DFT results

Sr2Pt2SbAs3 (space group Amm2) | BEEF-vdW (remark: doubtful: it includes the strain energy of another functional's geometry) | energy relative to the composition-weighted average of SrPtAs2 and SrPtSb2 in their Cmcm forms 15.52 meV atom⁻¹